| Compound | Symmetry | System | Method | Result |
|---|---|---|---|---|
| TlCrC2O6 | R-3, rhombohedral | neutral Va_O center, 30 atoms per supercell, pure elements as reference | r²SCAN | energy of formation 4.5 eV |
| SnTaO3(100) | C2, monoclinic | film thickness 10.3 Å | HSE12 | electron affinity χ 4.6 eV |